DFT results

compound & case & method & remark & Bader charge of Cu (ground state) [e] & Bader charge of Cu (with the core hole, counting its charge) [e] & range of the initial-state Cu 2p3/2 shifts over the like atoms (highest less lowest) [eV] \\
\hline
clean Cu(111) & surface Cu atom (bonded to 9 Cu, and to Cl of the adsorbate; level with the adsorbate-free surface's top heavy atom; one of 4 alike) beside reacted POCl3 (split into Cl2OP (on Cu) and Cl (on Cu)), adsorbed at a surface density of 1.14 × 10¹⁴ per cm² & r2SCAN on r2SCAN+rVV10 geometries & other products may be lower & 0.14 & 0.64 & 0.07 \\